CrGe2F6 (space group P-1, #2), neutral fluorine-site vacancy (site 2 of 3), 36-atom host supercell | DD-r²SCANH | calculated maximum gap around the Fermi energy 3.412 eV | calculated gap between the highest occupied and lowest unoccupied levels 3.412 eV | net magnetic moment of the simulation cell (spin only) 15 μB | max. atomic spin moment ms 3.382 μB
NbPd (space group P4/mmm, #123), (110) face, film 5.9 angstroms in thickness | r²SCAN | surface energy σ 2.23 J m-2
Ba2GaAl (space group R3m, #160), copper dopant on a gallium site, 1/7 substitution | r²SCAN+SOC | DOS within ~0.4 eV of EF 0.821 states/eV per atom
InAs (space group P42/mnm), (001) surface, 4.3 Å film | r²SCAN | surface energy σ 0.48 J m-2 [experimental value: InAs (F-43m): surface energy = 0.43 J/m² (single crystal, (110) face, indentation)]
AgCu2Cl4 (space group P-42m, #111), neutral silver-site vacancy, 28-atom host supercell | r²SCAN+rVV10 | DOS within ~0.4 eV of EF 0.676 states/eV per atom | spin polarization near the Fermi level -62.53 % | net magnetic moment of the simulation cell (spin only) 4.986 μB | max. atomic spin moment ms 0.404 μB
WMo3P6As2 (space group Cm, #8), neutral antisite molybdenum on the phosphorus sublattice (site 3 of 6), vs. pure elements, 36 atoms/cell | MACE-MPA-0 (machine-learned potential) | ΔEf 2.12 eV
Ge3As2P (space group C2/m, #12) | r²SCAN+D3(BJ) | formation enthalpy -0.04 eV per atom
ScNi2Au (space group P4/mmm, #123) | GGA-PBEsol (remark: doubtful) | DOS within ~0.4 eV of EF 0.361 states/eV per atom
CaSn2Te3 (space group P-3m1, #164), (10-10) face, film 7.7 angstroms in thickness | WC (remark: doubtful: it includes the strain energy of another functional's geometry) | surface energy σ 0.52 J m-2
Ni2TeSe3, ultrathin sheet | r²SCAN | DOS within ~0.4 eV of EF 0.430 states/eV per atom
SrCu3Ge2 (space group C2/m), (110) surface, 3.9 Å film | WC | vacuum work function 3.15 eV
Hf2GeSb (space group P63/mmc), neutral Ge-on-Hf antisite, 32-atom cell, from the pure elements | r²SCAN+SOC (remark: doubtful: it includes the strain energy of another functional's geometry) | ΔEf 3.40 eV